Computed values

## (101)-oriented α-cristobalite SiO$_{2}$ with a single-silanol surface concentration of 4.9 × 10¹⁴ cm⁻², C atom (in C6H18N3O3Sn; bonded to 3 H and N; one of 5 alike) of the adsorbed product of the step O-Sn(NMe2)3* + O3 → O-Sn(NMe2)2(NMeCH2-OOOH)* (earlier: Sn(NMe2)4 binds at O-H and loses NMe2 as HNMe2), coverage 0.61 per nm²
r²SCAN+rVV10 results
remark: the product may have lower forms
C-H bond length (min): 1.09 Å
maximum C–H bond length: 1.10 Å
d_C-N: 1.47 Å
Δz above the uppermost heavy atom of the adsorbate-free surface: 1.6 Å

## (2×2)-O/Ru(0001) (0.25 ML, hcp hollow), C atom (bonded to 2 H and 2 C; 1.9 Å above the adsorbate-free surface's top heavy atom) of intact adsorbed butanal, coverage 0.99 per nm²
r²SCAN+rVV10 results
C-H bond length (min): 1.09 Å
maximum C–H bond length: 1.10 Å
interatomic distance between bonded C atoms: 1.52 Å